Formula  Space group  System  Theory  Remark  Result
cubic ZnRuBa2O6  No. 225  -2% uniaxial strain along [111]  PBEsol+SOC  not the ground state  density of states within about 0.2 eV of the Fermi level 0.524 states/eV per atom; largest spin moment on one atom 1.173 μB; largest orbital moment on one atom, in size 0.054 μB
Ti2VBi  P4/mmm  -  RPA@r2SCAN  -  formation energy -0.10 eV per atom